Simulation summary

r2SCAN gives the tetragonal PuPt$_{2}$Si$_{2}$ (100) surface (P4/nmm) (8.4 Å thick film) (remark: not the ground state; doubtful: it includes the strain energy of another functional's geometry) a γ$_{surf}$ of 1.35 J/m².
r2SCAN+SOC gives the L12 YPd$_{3}$ (111) surface (7.0 Å thick film) a γ$_{surf}$ of 1.51 J/m².
EAM (force field) gives the trigonal Pt$_{2}$Au (0001) surface (P$\bar{3}$m1) (13.9 Å thick film) a γ$_{surf}$ of 1.64 J/m².
r2SCAN predicts that the (0001) surface of Ti2Ni2Zn3 (R-3m) (12.4 Å film) has a γ$_{surf}$ of 1.33 J/m².
r2SCAN gives the monoclinic BaSiSe$_{3}$ (001) surface (C2/m) (16.0 Å thick film) a γ$_{surf}$ of 0.16 J/m².
HISS predicts that the hexagonal cobalt (0001) surface (P6/mmm) (8.0 Å thick film) (remark: doubtful: it includes the strain energy of another functional's geometry) has a γ$_{surf}$ of 0.26 J/m². In experiments on Co (phase not stated), the mean surface energy is 2.282 J/m² (high temperature, printed temperature unit doubtful).
BLYP predicts that the hexagonal PdAu$_{3}$Cu$_{2}$In$_{3}$ (10$\bar{1}$0) surface (P$\bar{6}$2m) (13.2 Å thick film) (remark: doubtful: it includes the strain energy of another functional's geometry) has a γ$_{surf}$ of 0.40 J/m².
PBEsol predicts that the rhombohedral Hf$_{6}$SnC (11$\bar{2}$0) surface (R$\bar{3}$) (12.7 Å thick film) has a γ$_{surf}$ of 2.05 J/m².
r2SCAN+rVV10 predicts that the hexagonal Y$_{3}$Rh$_{2}$NiIn$_{3}$ (10$\bar{1}$0) surface (P$\bar{6}$2m) (12.8 Å thick film) (remark: doubtful: it includes the strain energy of another functional's geometry) has a γ$_{surf}$ of 1.63 J/m².
PBEsol gives the orthorhombic ordered Hf$_{0.5}$Zr$_{1.5}$N (010) surface (Amm2) (7.6 Å thick film) a γ$_{surf}$ of 2.28 J/m².
HISS predicts that the monoclinic Ti$_{2}$TaMo$_{6}$ (001) surface (C2/m) (8.2 Å thick film) (remark: doubtful: it includes the strain energy of another functional's geometry) has a γ$_{surf}$ of 3.19 J/m².
HSE06 gives the hexagonal IrAl$_{6}$Si$_{2}$ (10$\bar{1}$0) surface (P$\bar{6}$2m) (17.3 Å thick film) (remark: doubtful: it includes the strain energy of another functional's geometry) a γ$_{surf}$ of 0.89 J/m².
MS1 gives the monoclinic Ba$_{5}$As$_{2}$ (001) surface (C2/c) (12.9 Å thick film) (remark: doubtful: it includes the strain energy of another functional's geometry) a γ$_{surf}$ of 0.40 J/m².
PBEsol predicts that the (11-20) surface of BaRhCu2 (R-3m) (6.4 Å film) has a γ$_{surf}$ of 1.22 J/m².
r2SCAN gives the hexagonal PtAu$_{3}$ (11$\bar{2}$0) surface (P$\bar{6}$m2) (7.0 Å thick film) a γ$_{surf}$ of 1.27 J/m².
r2SCAN+SOC predicts that the hexagonal TaSn$_{2}$ (0001) surface (P6$_{2}$22) (9.8 Å thick film) (remark: doubtful: it includes the strain energy of another functional's geometry) has a γ$_{surf}$ of 1.27 J/m².
r2SCAN predicts that the rhombohedral CoPt$_{2}$Ni$_{2}$ (11$\bar{2}$0) surface (R3m) (6.6 Å thick film) has a γ$_{surf}$ of 2.02 J/m².
LDA predicts that the tetragonal ordered PbSe$_{0.5}$Te$_{0.5}$ (101) surface (I4$_{1}$/amd) (11.2 Å thick film) (remark: doubtful: it includes the strain energy of another functional's geometry) has a γ$_{surf}$ of 0.35 J/m².
WC predicts that the (10-10) surface of SrAu2In (P63/mmc) (12.4 Å film) (remark: doubtful: it includes the strain energy of another functional's geometry) has a γ$_{surf}$ of 1.09 J/m².
LDA predicts that the rhombohedral CuGePSe (11$\bar{2}$0) surface (R3m) (17.3 Å thick film) (remark: doubtful: it includes the strain energy of another functional's geometry) has a γ$_{surf}$ of 0.69 J/m².
PBEsol gives the orthorhombic Mg$_{5}$In$_{6}$Ga (001) surface (Immm) (20.2 Å thick film) a γ$_{surf}$ of 0.66 J/m².
r2SCAN+SOC predicts that the (110) surface of HfZr5In4 (P4/mmm) (8.8 Å film) (remark: doubtful: it includes the strain energy of another functional's geometry) has a γ$_{surf}$ of 1.46 J/m².
AM05 gives the tetragonal ordered In$_{0.2}$Al$_{0.8}$P (100) surface (I$\bar{4}$) (4.4 Å thick film) (remark: doubtful: it includes the strain energy of another functional's geometry) a γ$_{surf}$ of 1.17 J/m².
r2SCAN gives the tetragonal ScAsS (100) surface (P4/nmm) (5.5 Å thick film) a γ$_{surf}$ of 1.21 J/m².
rev-vdW-DF2 gives the monoclinic iron platinum (100) surface (C2/m) (17.3 Å thick film) (remark: doubtful: it includes the strain energy of another functional's geometry) a γ$_{surf}$ of 2.04 J/m².
BEEF-vdW gives the monoclinic PdAu$_{3}$Sn$_{6}$ (001) surface (P2$_{1}$/c) (19.2 Å thick film) (remark: doubtful: it includes the strain energy of another functional's geometry) a γ$_{surf}$ of 0.64 J/m².
r2SCAN+D3(BJ)-ATM+SOC predicts that the (110) surface of CaYIr (F-43m) (21.4 Å film) (remark: doubtful: it includes the strain energy of another functional's geometry) has a γ$_{surf}$ of 1.13 J/m².
r2SCAN gives the orthorhombic sodium ozonide (010) surface (Imm2) (13.5 Å thick film) a γ$_{surf}$ of 0.61 J/m².
r2SCAN+SOC predicts that the (110) surface of CoNi2B (Cmcm) (5.2 Å film) (remark: doubtful: it includes the strain energy of another functional's geometry) has a γ$_{surf}$ of 2.55 J/m².
HSE06 predicts that the rhombohedral Ba$_{2}$RhNi (11$\bar{2}$0) surface (R3m) (8.5 Å thick film) (remark: doubtful: it includes the strain energy of another functional's geometry) has a γ$_{surf}$ of 0.40 J/m².
PBEsol gives the orthorhombic EuIrSn$_{2}$ (001) surface (Cmcm) (3.7 Å thick film) a γ$_{surf}$ of 1.16 J/m².
HSE06 predicts that the tetragonal TiAuAl (110) surface (I4mm) (10.4 Å thick film) (remark: doubtful: it includes the strain energy of another functional's geometry) has a γ$_{surf}$ of 1.57 J/m².